When a neutral Ru vacancy in RuCuAl4 (P4/mmm) (24-atom cell, from the pure elements) is calculated with vdW-DF (remark: doubtful: it includes the strain energy of another functional's geometry), the formation enthalpy is 1.89 eV.

We ran GGA-PBE on GeSn2N4 (Pm) and found that its lattice parameter a is 8.575 Å, its unit-cell parameter b is 3.340 Å, its c-axis lattice parameter is 8.610 Å and its ∠(a, c) of the conventional cell is 119.1 °.

We ran PET-OMAD-S (machine-learned potential) on the (11-20) surface of In2NP (P3m1) (5.8 Å film) and found that its surface formation energy is 0.65 J/m^2.

When substitutional Ta on the Nb site in cubic NbMoCo4 (F-43m) (1 out of 4) is calculated with WC, the mean density of states in a window of roughly ±0.4 eV centred on EF is 1.640 states/eV per atom.

When monoclinic Sn3Ge4SiC2 (Cm) is calculated with GGA-PBEsol (remark: doubtful: it includes the strain energy of another functional's geometry), the formation enthalpy is 0.46 eV/atom.

When monoclinic HfCl4 (P2/c) is calculated with optB88-vdW, the formation enthalpy is -2.22 eV/atom. As measured, it has a formation enthalpy of -2.055 eV/atom.

We ran r2SCAN meta-GGA on orthorhombic In8AsPSb6 (Imm2) and found that its volume per atom is 33.1 Å³/atom.

We ran SevenNet-l3i5+D3(BJ) (machine-learned potential) on a sheet of rhombohedral MoSTe (R3m) (3-layer) and found that its cleavage energy Ecl is 0.60 J/m^2.